First-principles data

Q: What does HSE06 hybrid DFT give for the (100) surface plane of monoclinic Bi1 Ca2 Pd2 (C2/c) (thickness t = 9.7 Å)?
A: The calculated E$_g$ (direct) is 0.721 eV.

Task: estimate the HSEsol+SOC result for the (100) surface plane of orthorhombic Cd2 Mg1 S3 (Cmc2$_1$) (thickness t = 18.4 Å).
Answer: calculated E$_g$ (direct) 2.973 eV